First-principles data

PBEsol gives SrIn₂H₂ in P3̄m1, no. 164 a calculated VBM–CBM gap of 0.00 eV.
HISS predicts that ZrTi₂N in C2/m, no. 12 has a calculated VBM–CBM gap of 0.00 eV.
DD-RSH-CAM predicts that MgGa2Se2Te2 in C2 (+2% biaxial strain in the (100) plane) has a calculated VBM–CBM gap of 2.51 eV.
HISS+SOC gives Bi₄S₃ in R3̄m, no. 166 a calculated VBM–CBM gap of 0.00 eV.
DD-r2SCANH predicts that AgSnGaF6 in P312 (at 15 GPa) has a calculated VBM–CBM gap of 4.37 eV.
LDA gives AlSCl in P3m1, no. 156 ([11̄00] axis strained uniaxially by +1%) a calculated VBM–CBM gap of 3.46 eV.
B3LYP predicts that stannite Cu₂HgSiTe₄ has a calculated VBM–CBM gap of 1.13 eV.
PBE0 predicts that TiSHI in R3m, no. 160 has a calculated VBM–CBM gap of 2.16 eV.
r2SCAN50 gives Cu₂CdTiS₄ in I4̄2m, no. 121 ([100] axis strained uniaxially by -0.5%) a calculated VBM–CBM gap of 4.57 eV.
M06 predicts that GeBi₄Te₇ in P3̄m1, no. 164 (-1% biaxial strain parallel to (0001)) has a calculated VBM–CBM gap of 1.74 eV. As measured, unstrained GeBi4Te7 (P-3m1) has a band gap of 0.21 eV (electrical resistivity).
OFR2 gives Cs₂RuClBr₅ in I4mm, no. 107 a calculated VBM–CBM gap of 0.00 eV.
PBEsol+DMFT predicts that Hf3MnO in Pm-3m has a calculated VBM–CBM gap of 0.00 eV.
HSEsol predicts that Hf₂NbIrO₈ in Cmm2, no. 35 has a calculated VBM–CBM gap of 1.86 eV.
LDA (VWN) gives NbV₃Pd₈ in C2/m, no. 12 a calculated VBM–CBM gap of 0.00 eV.
HSE06 gives Zr₄In₂CO in P3̄m1, no. 164 a calculated VBM–CBM gap of 0.00 eV.
HSE06 predicts that W₂VSe₄Te₂ in P3m1, no. 156 (remark: doubtful) has a calculated VBM–CBM gap of 0.37 eV.
TPSS gives ordered Ga₀.₅Al₀.₅As₀.₅Sb₀.₅ in Pmc2₁, no. 26 a calculated VBM–CBM gap of 0.31 eV.
HSE03+SOC gives Ta₂WN₃ in P6̄2c, no. 190 (at the lattice parameters of Ta₂NbN₃) a calculated VBM–CBM gap of 0.00 eV.
QSGW gives HfGeO₄ (hafnium germanate) in I4₁/amd, no. 141 a calculated VBM–CBM gap of 7.61 eV.
r²SCAN gives TiSTe in C2/m a calculated VBM–CBM gap of 0.00 eV.
HSE06 gives ordered In₀.₄Ga₀.₆P in I4̄m2, no. 119 a calculated VBM–CBM gap of 1.94 eV. In the lab, In0.4Ga0.6P (alloy, F-43m) shows a band gap of 1.85 eV (approximate; 30-35 nm film made by In ion implantation of GaP(111) and annealing).
r2SCAN0 gives ordered La₃CuSi₀.₅Ge₀.₅Se₇ in P3, no. 143 a calculated VBM–CBM gap of 3.38 eV.
HSE03+SOC predicts that WRuAg₂ in Ama2, no. 40 has a calculated VBM–CBM gap of 0.00 eV.
HSE06 predicts that ScPdAuZn in F4̄3m, no. 216 has a calculated VBM–CBM gap of 0.00 eV.
vdW-DF2 predicts that ordered Sn₀.₁₂₅Ge₀.₁₂₅Si₀.₇₅ in Pmm2, no. 25 ([010], [001] shear strain component = +4.5%) (remark: doubtful: the k-points may have missed a band edge, or a crossing of bands) has a calculated VBM–CBM gap of 0.45 eV.
rSCAN gives SrS (strontium monosulfide) in R3m, no. 160 a calculated VBM–CBM gap of 3.02 eV. When SrS (rock salt, Fm-3m) is measured, the band gap is 4.3 eV (indirect).
r2SCAN0 predicts that ordered PbSnSeTe₀.₅S₀.₅ in Cm, no. 8 ([010] axis strained uniaxially by +0.8%) has a calculated VBM–CBM gap of 1.41 eV.
PBEsol predicts that ordered Mg₀.₂₅Cd₀.₂₅Zn₀.₅Se in P4̄2m, no. 111 has a calculated VBM–CBM gap of 1.26 eV.
r2SCANh predicts that SrVF₆ in R3̄m, no. 166 (+2% biaxial strain parallel to (112̄0)) has a calculated VBM–CBM gap of 2.29 eV.
HSE06 predicts that Ag3Si2 in R-3m has a calculated VBM–CBM gap of 0.00 eV.
LDA gives rhombohedral moly disulfide (+3% [112̄0] uniaxial strain, lateral dimensions fixed) a calculated VBM–CBM gap of 0.71 eV.
r²SCAN gives LaZrSi in P4/nmm a calculated VBM–CBM gap of 0.00 eV.